Calculated properties

| Compound | Symmetry | System | Theory | H intercalation capacity [mAh/g] | Maximum strain on full H insertion [%] |
|---|---|---|---|---|---|
| MnO7V2 | C2, No. 5 | element: H | r2SCAN+U | 99 | 9.4 |